crystal & system & method & remark & result \\
\hline
decomposition of TiF$_3$* to TiF$_2$* + F* over silicon-terminated C54 TiSi$_2$(111) with additional preadsorbed silicon (8.8 atoms/nm²) & simulation cell of 1.36 nm² in the surface plane & optB88-vdW//rev-vdW-DF2 & this method puts whole depositions too far uphill & surface reaction energy ΔE, each adsorbate in its own cell -0.02 eV \\
hydrogen-terminated Si(001)-2×1 surface, in-plane strain +3.0% (positive = tensile) & reaction H(g) + H* → H2(g) (abstraction by a radical) at a surface Si atom, 2.51 nm² slab cell & r²SCAN+rVV10 & not checked against measurements & reaction energy with both reactants and products at infinite separation -1.19 eV; energy of the adsorbed products relative to the separated reactants, before desorption -1.21 eV; desorption energy of the gaseous product 0.02 eV \\
bare W(110) & reaction HfCl4 → HfCl3* + Cl* at a full inhibitor layer of tris(dimethylamino)(methyl)silane (bound by SiMe(NMe2)3 → SiC5H15N2* + C2H6N*; 1.3 per nm²), 1.48 nm² cell & rev-vdW-DF2//r²SCAN+rVV10 & not checked against measurements; a product has no bond to the surface, and might desorb; other bonds change too; the inhibitors move aside, over an unknown barrier & energy change of reaction from isolated reactants to adsorbed products -1.32 eV \\
amorphous Ta$_2$O$_5$ surface bearing 4.7 OH groups per nm² & reaction [C4H9S]* + MoO2Cl2 → Cl* + [C4H9S]MoO2Cl at a full inhibitor layer of butanethiol (bound by BuSH + OH* → C4H9S* + H2O; 3.1 per nm²), lateral cell area: 1.27 nm² & ωB97M-V//r²SCAN+rVV10 & not checked against measurements; one patch of a glass that a learned potential made; the slab has a lower form & energy change of reaction from isolated reactants to adsorbed products -1.13 eV; reaction energy to the fully separated products, referenced to the separated reactants 0.08 eV \\
CH$_3$(ads) → CH$_2$(ads) + H(ads) on the Ir(211) surface & - & rev-vdW-DF2 & not checked against measurements & surface reaction energy ΔE, each adsorbate in its own cell -0.44 eV \\
reaction CHCHCHCHCHCHO* + O* → CHCHCHCHCHCO* + OH* on the Rh(111) surface & - & r²SCAN+rVV10//rev-vdW-DF2 & not checked against measurements; the slab's lower magnetic state isn't used & surface reaction energy ΔE, each adsorbate in its own cell -0.08 eV \\
reaction Mo((CH3)3CN)2(N(CH3)2)2* + H* → Mo((CH3)3CN)2(N(CH3)2)* + HN(CH3)2* on Mo(111) & - & r²SCAN+rVV10//rev-vdW-DF2 & this method puts whole depositions too far uphill & surface reaction energy ΔE, each adsorbate in its own cell -1.02 eV \\
bare platinum(111) & reaction SiMe2(NMe2)2 → SiMe2(NMe2)* + NMe2* (SiMe2(NMe2)2 = bis(dimethylamino)dimethylsilane), lateral cell area: 1.07 nm² & optB88-vdW//r²SCAN+rVV10 & not checked against measurements; its electronic state is in doubt & E(adsorbed products) − E(separated reactants), with the surface annealed -2.11 eV \\
reaction Co(Cp)* + H* → Co* + CpH* on Al/Co-terminated CoAl(110) & - & RPBE//rev-vdW-DF2 & this method puts whole depositions too far uphill; may include the slab's own magnetism; the program warned about an electronic state & surface reaction energy ΔE, each adsorbate in its own cell 1.11 eV \\
clean (100)-oriented TiC surface & reaction BuSH → SBu* + H* (by S-H scission; BuSH = butanethiol), lateral cell area: 1.21 nm² & r²SCAN+rVV10 & not checked against measurements & E(adsorbed products) − E(separated reactants), with the surface annealed -1.76 eV \\
compacted amorphous SiO$_2$ & reaction Si-O + H2O → Si-OH + H-O of one molecule with one Si-O bond, lowest value found among bonds of this type & r²SCAN on r²SCAN+rVV10 geometries & the same calculation in r2SCAN+rVV10 missed its lab check on reaction energies; the glass is a bond-switching model & reaction energy ΔE referenced to the isolated molecule and the bare glass, negative if favorable -0.69 eV \\
bare ruthenium(0001) & reaction [C4H9O3P]H* + HfCp(NMe2)3 → [C4H9O3P]Hf(C5H5)(NMe2)2* + HNMe2 (HfCp(NMe2)3 = (cyclopentadienyl)tris(dimethylamido)hafnium) at a full inhibitor layer of butylphosphonic acid (bound by BuPO3H2 → PC4H10O3* + ½ H2; 5.7 per nm²), less one molecule per cell,, lateral cell area: 1.57 nm² & optB88-vdW//r²SCAN+rVV10 & not checked against measurements; a spectator ligand has slipped on or left its metal; the reference layer relaxed to a lower form; the separated products may be too high & reaction energy to the fully separated products, referenced to the separated reactants 1.35 eV \\
the reaction SiHN(C(CH3)(NCH3))(CH3)* → Me-amd* + SiH* on Si-terminated NiSi2(111) & Me-amd: N,N'-dimethylacetamidinate & r²SCAN+rVV10//rev-vdW-DF2 & not checked against measurements & surface reaction energy ΔE, each adsorbate in its own cell 0.07 eV \\
the reaction AlH(CH3)* → Al(CH3)* + H* on Al/Ir-terminated IrAl(110) & - & r²SCAN+rVV10//rev-vdW-DF2 & this method puts whole depositions too far uphill; a bond is so stretched that an adsorbate may be little more than its pieces & surface reaction energy ΔE, each adsorbate in its own cell -0.05 eV \\
disordered RuO2 layer on Ru(0001), with 3.8 OH per nm² (a model of ruthenium's native oxide) & reaction O-H* + Ru(tmm)(CO)3 → O-Ru(CO)3(tmm·H)* (Ru(tmm)(CO)3 = tricarbonyl(trimethylenemethane)ruthenium) at a full inhibitor layer of bis(dimethylamino)dimethylsilane (bound by SiMe2(NMe2)2 + H* → SiC4H12N* + C2H7N; 1.9 per nm²), 1.57 nm² cell & r²SCAN+rVV10 & not checked against measurements; one patch of a glass that a learned potential made; other bonds change too & energy change of reaction from isolated reactants to adsorbed products 0.34 eV \\
hydroxylated m-ZrO$_2$(-111), bridging OH coverage 4.5 nm⁻² & reaction O-H* + MoCl5 → O-MoCl4* + HCl at a full inhibitor layer of butanethiol (bound by BuSH + OH* → C4H9S* + H2O; 3.0 per nm²), less one molecule per cell,, lateral cell area: 1.33 nm² & optB88-vdW//r²SCAN+rVV10 & not checked against measurements & reaction energy to the fully separated products, referenced to the separated reactants -0.99 eV \\
amorphous HfO$_2$ surface bearing 6.7 OH groups per nm² & reaction C5H13O2Si* + H2O → C5H14O3Si + H* at a full inhibitor layer of trimethoxy(propyl)silane (bound by Si(nPr)(OMe)3 + H* → SiC5H13O2* + CH4O; 2.5 per nm²), lateral cell area: 1.19 nm² & optB88-vdW//r²SCAN+rVV10 & r2SCAN+rVV10 missed its lab check on layers' densities and losses; one patch of a glass that a learned potential made & energy change of reaction from isolated reactants to adsorbed products -0.17 eV; reaction energy to the fully separated products, referenced to the separated reactants 1.27 eV; desorption energy of the gaseous by-product 1.44 eV \\
a-SiOₓ (x = 1.75, Si$_{40}$O$_{70}$ model) & reaction Si-O + NH3 → Si-NH2 + H-O of one molecule with one Si-O bond, lowest value found among bonds of this type & PBE0-D3(BJ) on r²SCAN+rVV10 geometries & the same calculation in r2SCAN+rVV10 missed its lab check on reaction energies; the glass is a bond-switching model & reaction energy ΔE referenced to the isolated molecule and the bare glass, negative if favorable -0.22 eV \\
Si-terminated Mo$_3$Si(110) surface reaction Cp → cyclo[CCHCHCHCH] + H (all species adsorbed) & - & rev-vdW-DF2 & not checked against measurements & surface reaction energy ΔE, each adsorbate in its own cell 0.00 eV \\
dissociation of adsorbed Ta(N(CH$_3$)$_2$)3 into adsorbed Ta(N(CH$_3$)$_2$)2 and N(CH$_3$)$_2$ on Si-terminated TaSi$_2$(10-12) & - & optB88-vdW//rev-vdW-DF2 & this method puts whole depositions too far uphill & surface reaction energy ΔE, each adsorbate in its own cell -0.32 eV \\
the reaction Ti(HN(CH3)2)N* → TiN* + HN(CH3)2* on N/Ti-terminated TiN(100) & - & optB88-vdW//rev-vdW-DF2 & this method puts whole depositions too far uphill & surface reaction energy ΔE, each adsorbate in its own cell 0.32 eV \\
surface reaction SiClI$_2$_ads → SiI$_2$_ads + Cl_ads on NiSi(111), Ni/Si termination & - & RPBE//rev-vdW-DF2 & not checked against measurements; the surface itself rearranges; a bond is so stretched that an adsorbate may be little more than its pieces & surface reaction energy ΔE, each adsorbate in its own cell -0.72 eV \\
the reaction Mo(NH3)Cl* → MoCl* + NH3* on Mo/N-terminated β-Mo2N(001) & - & r²SCAN+rVV10//rev-vdW-DF2 & this method puts whole depositions too far uphill; the program warned about an electronic state & surface reaction energy ΔE, each adsorbate in its own cell -0.01 eV \\
amorphous TiO2 with 4.1 OH per nm² & reaction [C5H7O2]* + HfCl4 → Cl* + [C5H7O2]HfCl3* at a full inhibitor layer of acetylacetone (enol) (bound by Hacac + OH* → C5H7O2* + H2O; 2.0 per nm²), 1.46 nm² cell & rev-vdW-DF2//r²SCAN+rVV10 & not checked against measurements; one patch of a glass that a learned potential made & energy change of reaction from isolated reactants to adsorbed products -0.81 eV \\